First-principles data

| Crystal | Space group | System | Functional | Calculated largest energy gap near the Fermi level [eV] | Calculated energy of the lowest unoccupied state relative to the highest occupied state [eV] |
|---|---|---|---|---|---|
| Ba3MnSn2O9 | P-3m1 | Pb substituting for Sn, 1 in 4 | DFT (r2SCAN) | 0.975 | 0.975 |